Calculated properties

[GGA-PBE] L11 PtAg (R-3m, No. 166), (10-10) facet, 4.9 Å thick layer: WF = 5.16 eV
[GGA-PBE] CoWP (Pnma, No. 62), (010) facet, 7.5 Å thick layer: WF = 4.80 eV
[r2SCAN meta-GGA] ScGe2SbSe5 (P3m1, No. 156), 2D form, 2-layer (remark: doubtful): WF = 6.52 eV
[r2SCAN+D3(BJ)] monoclinic TaTe2 (C2/m, No. 12), 2D form, layer count 1: WF = 4.87 eV
[r2SCAN meta-GGA] Y2ScGaN4 (Cm, No. 8), (010) facet, 4.9 Å thick layer: WF = 3.76 eV
[GGA-PBEsol] Ag2CuSn (Pmn2_1, No. 31), (100) facet, 4.7 Å thick layer: WF = 4.56 eV
[rSCAN] AlCu (P-6m2), (11-20) surface, 9.8 Å film: WF = 4.14 eV
[DFT-LDA] WSSe (R3m, No. 160), 2D form, 5-layer (remark: doubtful): WF = 3.54 eV
[PW91] ordered Ta0.5Nb0.5C, slab model of the (110) surface, approx. thickness: 11 Å, orientation: {100} (parent cubic basis): WF = 3.46 eV
[GGA-PBEsol] TiGeSb (P4/nmm), (100) surface, 7.4 Å film: WF = 4.24 eV
[r2SCAN meta-GGA] ordered In0.75Ga0.25Se, Sn_In defect (site 3 of 3) in a sheet, with 16.7% tin (remark: doubtful): WF = 4.15 eV
[GGA-PBE] MgAgAs-type ScAuSn, (110) facet, 11.5 Å thick layer: WF = 4.13 eV
[PBE+D3(BJ)] CuO (P4_2/mmc, No. 131), (101) facet, 7.7 Å thick layer: WF = 5.43 eV; vs experimental value: CuO (C2/c): work function = 5.34 eV (photoemission)
[GGA-PBEsol] C54 TiSi2, (010) facet, 10.2 Å thick layer: WF = 4.67 eV; vs experimental value: TiSi2 (Fddd): work function = 4 eV
[DFT-LDA] Fe3Co (Cmmm), (010) surface, 6.0 Å film: WF = 5.19 eV
[MS2] Janus PtSSe (P3m1, No. 156), 2D form, 5-layer (remark: doubtful): WF = 5.79 eV